Calculated properties

SiGe (F-43m) with C replacing 1.56% of the Ge atoms (3.7×10²⁰ cm⁻³), ordered alloy, periodic array of neutral dopants, at the undoped r2SCAN lattice, no spin-orbit coupling; TASK on r²SCAN geometries (remark: not checked against measurements); band velocity relative to the undoped band's (corrected for the array's band folding, conduction band, at the level that one electron per dopant would reach): 0.95; spectral weight kept by the unfolded band (conduction band, at the level that one electron per dopant would reach): 81 %; share of the band on C (conduction band, at the level that one electron per dopant would reach): 2.7 %; share of the band on the replaced atom before doping (conduction band, at the level that one electron per dopant would reach): 0.8 %
ZnO:B (P63mc, [B] = 1.2×10²¹ cm⁻³, 2.78% of Zn sites), periodic array of neutral dopants, at the undoped r2SCAN lattice, no spin-orbit coupling; TASK on r²SCAN geometries (remark: not checked against measurements); band velocity relative to the undoped band's (corrected for the array's band folding, at the Fermi surface): 0.98; spectral weight kept by the unfolded band (at the Fermi surface): 94 %; share of the band on B (at the Fermi surface): 0.6 %; share of the band on the replaced atom before doping (at the Fermi surface): 1.2 %
β-Ga2O3 (C2/m) with Si on 1.67% of the Ga sites (6.3×10²⁰ cm⁻³), periodic array of neutral dopants, site beside 4 O, at the undoped r2SCAN lattice, no spin-orbit coupling; r²SCAN (remark: not checked against measurements); band velocity relative to the undoped band's (corrected for the array's band folding, at the Fermi surface): 0.99; spectral weight kept by the unfolded band (at the Fermi surface): 99 %; share of the band on Si (at the Fermi surface): 0.3 %; share of the band on the replaced atom before doping (at the Fermi surface): 0.8 %
2H-MoSe2 (space group P63/mmc) with Ta replacing 4.17% of the Mo atoms (6.7×10²⁰ cm⁻³), bulk layered crystal, periodic array of neutral dopants, at the undoped r2SCAN+rVV10 lattice, no spin-orbit coupling; r²SCAN on r²SCAN+rVV10 geometries (remark: not checked against measurements); band velocity relative to the undoped band's (corrected for the array's band folding, at the Fermi surface): 0.93; spectral weight kept by the unfolded band (at the Fermi surface): 79 %; share of the band on Ta (at the Fermi surface): 5.4 %; share of the band on the replaced atom before doping (at the Fermi surface): 3.2 %
3C-SiC (F-43m) containing 3.0×10²¹ cm⁻³ of substitutional Ga_Si (6.25% of the Si sublattice), periodic array of neutral dopants, at the undoped r2SCAN lattice, no spin-orbit coupling; HSE06 on r²SCAN geometries (remark: not checked against measurements); band velocity relative to the undoped band's (corrected for the array's band folding, at the Fermi surface): 1; spectral weight kept by the unfolded band (at the Fermi surface): 71 %; share of the band on Ga (at the Fermi surface): 7.9 %; share of the band on the replaced atom before doping (at the Fermi surface): 1.8 %
GaAs:Be (F-43m, [Be] = 1.4×10²¹ cm⁻³, 6.25% of the Ga sublattice), periodic array of neutral dopants, at the undoped r2SCAN lattice, no spin-orbit coupling; LAK on r²SCAN geometries (remark: not checked against measurements); band velocity relative to the undoped band's (corrected for the array's band folding, at the Fermi surface): 0.98; spectral weight kept by the unfolded band (at the Fermi surface): 98 %; share of the band on Be (at the Fermi surface): 1.6 %; share of the band on the replaced atom before doping (at the Fermi surface): 1.8 %
Fd-3m Ge_(1−x)Ga_x with x = 0.463% (2.0×10²⁰ substitutional Ga atoms per cm³), periodic array of neutral dopants, at the undoped r2SCAN lattice, no spin-orbit coupling, conduction band edge taken at L; r²SCAN (remark: not checked against measurements); band velocity relative to the undoped band's (corrected for the array's band folding, at the Fermi surface): 1; spectral weight kept by the unfolded band (at the Fermi surface): 97 %; share of the band on Ga (at the Fermi surface): 1.0 %; share of the band on the replaced atom before doping (at the Fermi surface): 0.5 %
Al-substituted In2O3 (Ia-3, 3.12% of In atoms replaced, dopant density 9.5×10²⁰ cm⁻³), periodic array of neutral dopants, site beside 6 O, at the undoped r2SCAN lattice, site symmetry -3, no spin-orbit coupling; HSE06 on r²SCAN geometries (remark: not checked against measurements; another form is close in energy, and other methods may prefer it); band velocity relative to the undoped band's (corrected for the array's band folding, conduction band, at the level that one electron per dopant would reach): 0.99; spectral weight kept by the unfolded band (conduction band, at the level that one electron per dopant would reach): 99 %; share of the band on Al (conduction band, at the level that one electron per dopant would reach): 0.5 %; share of the band on the replaced atom before doping (conduction band, at the level that one electron per dopant would reach): 1.7 %
SiGe:Sn (F-43m, [Sn] = 1.5×10²¹ cm⁻³, 6.25% of the Si sublattice), ordered alloy, periodic array of neutral dopants, at the undoped r2SCAN lattice, no spin-orbit coupling; r²SCAN (remark: not checked against measurements); band velocity relative to the undoped band's (corrected for the array's band folding, conduction band, at the level that one electron per dopant would reach): 1.01; spectral weight kept by the unfolded band (conduction band, at the level that one electron per dopant would reach): 97 %; share of the band on Sn (conduction band, at the level that one electron per dopant would reach): 3.9 %; share of the band on the replaced atom before doping (conduction band, at the level that one electron per dopant would reach): 3.0 %
ZnO:Hf (P63mc, [Hf] = 2.6×10²¹ cm⁻³, 6.25% of Zn sites), periodic array of neutral dopants, at the undoped r2SCAN lattice, no spin-orbit coupling; TASK on r²SCAN geometries (remark: not checked against measurements); band velocity relative to the undoped band's (corrected for the array's band folding, at the Fermi surface): 0.97; spectral weight kept by the unfolded band (at the Fermi surface): 91 %; share of the band on Hf (at the Fermi surface): 3.7 %; share of the band on the replaced atom before doping (at the Fermi surface): 2.6 %
Tl-substituted In2O3 (Ia-3, 3.12% of In atoms replaced, dopant density 9.5×10²⁰ cm⁻³), periodic array of neutral dopants, site beside 6 O, at the undoped r2SCAN lattice, site symmetry 2, no spin-orbit coupling; HSE06 on r²SCAN geometries (remark: not checked against measurements; another form is close in energy, and other methods may prefer it); band velocity relative to the undoped band's (corrected for the array's band folding, conduction band, at the level that one electron per dopant would reach): 0.99; spectral weight kept by the unfolded band (conduction band, at the level that one electron per dopant would reach): 96 %; share of the band on Tl (conduction band, at the level that one electron per dopant would reach): 6.3 %; share of the band on the replaced atom before doping (conduction band, at the level that one electron per dopant would reach): 1.6 %
InGaZnO4 in the R3m structure with 11.1% Nb occupancy of the Ga positions (dopant density 1.4×10²¹ cm⁻³), crystal with Ga and Zn in separate layers, periodic array of neutral dopants, at the undoped r2SCAN lattice, site symmetry m, no spin-orbit coupling; HSE06 on r²SCAN geometries (remark: not checked against measurements; another form is close in energy, and other methods may prefer it); band velocity relative to the undoped band's (corrected for the array's band folding, at the Fermi surface): 0.99; spectral weight kept by the unfolded band (at the Fermi surface): 95 %; share of the band on Nb (at the Fermi surface): 2.6 %; share of the band on the replaced atom before doping (at the Fermi surface): 1.8 %
3C-SiC (F-43m) with P on 1.56% of the Si sites (7.6×10²⁰ cm⁻³), periodic array of neutral dopants, at the undoped r2SCAN lattice, no spin-orbit coupling; r²SCAN (remark: not checked against measurements); band velocity relative to the undoped band's (corrected for the array's band folding, at the Fermi surface): 0.99; spectral weight kept by the unfolded band (at the Fermi surface): 99 %; share of the band on P (at the Fermi surface): 3.0 %; share of the band on the replaced atom before doping (at the Fermi surface): 1.1 %
InAs:Be (F-43m, [Be] = 1.1×10²¹ cm⁻³, 6.25% of the In sublattice), periodic array of neutral dopants, at the undoped r2SCAN+rVV10 lattice, no spin-orbit coupling; LAK on r²SCAN geometries (remark: not checked against measurements); band velocity relative to the undoped band's (corrected for the array's band folding, at the Fermi surface): 0.97; spectral weight kept by the unfolded band (at the Fermi surface): 96 %; share of the band on Be (at the Fermi surface): 0.9 %; share of the band on the replaced atom before doping (at the Fermi surface): 1.7 %
SiGe (F-43m) with In replacing 3.12% of the Ge atoms (7.3×10²⁰ cm⁻³), ordered alloy, periodic array of neutral dopants, at the undoped r2SCAN lattice, no spin-orbit coupling; r²SCAN (remark: not checked against measurements); band velocity relative to the undoped band's (corrected for the array's band folding, at the Fermi surface): 0.98; spectral weight kept by the unfolded band (at the Fermi surface): 81 %; share of the band on In (at the Fermi surface): 7.3 %; share of the band on the replaced atom before doping (at the Fermi surface): 1.9 %
heavily aluminum-doped 3C-SiC (F-43m) with 1.56% silicon-site substitution (7.6×10²⁰ cm⁻³), periodic array of neutral dopants, at the undoped r2SCAN lattice, no spin-orbit coupling; HSE06 on r²SCAN geometries (remark: not checked against measurements); band velocity relative to the undoped band's (corrected for the array's band folding, at the Fermi surface): 0.91; spectral weight kept by the unfolded band (at the Fermi surface): 84 %; share of the band on Al (at the Fermi surface): 2.2 %; share of the band on the replaced atom before doping (at the Fermi surface): 0.4 %
2H-WSe2 (space group P63/mmc) with As replacing 2.08% of the Se atoms (6.7×10²⁰ cm⁻³), bulk layered crystal, periodic array of neutral dopants, at the undoped r2SCAN+rVV10 lattice, no spin-orbit coupling; HSE06 on r²SCAN+rVV10 geometries (remark: not checked against measurements); band velocity relative to the undoped band's (corrected for the array's band folding, at the Fermi surface): 1; spectral weight kept by the unfolded band (at the Fermi surface): 84 %; share of the band on As (at the Fermi surface): 3.9 %; share of the band on the replaced atom before doping (at the Fermi surface): 0.5 %
Fd-3m Ge_(1−x)Al_x with x = 1.85% (8.1×10²⁰ substitutional Al atoms per cm³), periodic array of neutral dopants, at the undoped r2SCAN lattice, no spin-orbit coupling, conduction band edge taken at L; HSE06 on r²SCAN geometries (remark: not checked against measurements); band velocity relative to the undoped band's (corrected for the array's band folding, at the Fermi surface): 1; spectral weight kept by the unfolded band (at the Fermi surface): 96 %; share of the band on Al (at the Fermi surface): 2.0 %; share of the band on the replaced atom before doping (at the Fermi surface): 1.9 %
SiGe (F-43m) with P replacing 1.56% of the Ge atoms (3.7×10²⁰ cm⁻³), ordered alloy, periodic array of neutral dopants, at the undoped r2SCAN lattice, no spin-orbit coupling; HSE06 on r²SCAN geometries (remark: not checked against measurements); band velocity relative to the undoped band's (corrected for the array's band folding, at the Fermi surface): 0.98; spectral weight kept by the unfolded band (at the Fermi surface): 91 %; share of the band on P (at the Fermi surface): 3.9 %; share of the band on the replaced atom before doping (at the Fermi surface): 0.8 %
ZnO:Ti (P63mc, [Ti] = 1.2×10²¹ cm⁻³, 2.78% of Zn sites), periodic array of neutral dopants, at the undoped r2SCAN lattice, no spin-orbit coupling; HSE06 on r²SCAN geometries (remark: not checked against measurements); band velocity relative to the undoped band's (corrected for the array's band folding, at the Fermi surface): 1; spectral weight kept by the unfolded band (at the Fermi surface): 93 %; share of the band on Ti (at the Fermi surface): 3.5 %; share of the band on the replaced atom before doping (at the Fermi surface): 1.2 %
carbon-doped Si3Ge (P-4m2) with [C_Si] = 1.5×10²¹ cm⁻³ (4.17% of that sublattice), ordered alloy, periodic array of neutral dopants, site beside 4 Si, at the undoped r2SCAN lattice, site symmetry -42m, no spin-orbit coupling; LAK on r²SCAN geometries (remark: not checked against measurements; another form is close in energy, and other methods may prefer it); band velocity relative to the undoped band's (corrected for the array's band folding, conduction band, at the level that one electron per dopant would reach): 0.94; spectral weight kept by the unfolded band (conduction band, at the level that one electron per dopant would reach): 89 %; share of the band on C (conduction band, at the level that one electron per dopant would reach): 2.3 %; share of the band on the replaced atom before doping (conduction band, at the level that one electron per dopant would reach): 2.1 %
GaN:Se (P6₃mc) with [Se] = 9.2×10²⁰ cm⁻³ (2.08% of N sites), periodic array of neutral dopants, at the undoped r2SCAN lattice, no spin-orbit coupling; TASK on r²SCAN geometries (remark: not checked against measurements); band velocity relative to the undoped band's (corrected for the array's band folding, at the Fermi surface): 0.99; spectral weight kept by the unfolded band (at the Fermi surface): 94 %; share of the band on Se (at the Fermi surface): 0.6 %; share of the band on the replaced atom before doping (at the Fermi surface): 1.3 %
Fd-3m Si_(1−x)Al_x with x = 0.781% (3.9×10²⁰ substitutional Al atoms per cm³), periodic array of neutral dopants, at the undoped r2SCAN lattice, no spin-orbit coupling; TASK on r²SCAN geometries (remark: not checked against measurements); band velocity relative to the undoped band's (corrected for the array's band folding, at the Fermi surface): 0.96; spectral weight kept by the unfolded band (at the Fermi surface): 90 %; share of the band on Al (at the Fermi surface): 2.7 %; share of the band on the replaced atom before doping (at the Fermi surface): 0.8 %
GaN:Sn (P63mc, [Sn] = 2.7×10²¹ cm⁻³, 6.25% of Ga sites), periodic array of neutral dopants, at the undoped r2SCAN lattice, no spin-orbit coupling; r²SCAN (remark: not checked against measurements); band velocity relative to the undoped band's (corrected for the array's band folding, at the Fermi surface): 0.88; spectral weight kept by the unfolded band (at the Fermi surface): 73 %; share of the band on Sn (at the Fermi surface): 13 %; share of the band on the replaced atom before doping (at the Fermi surface): 2.2 %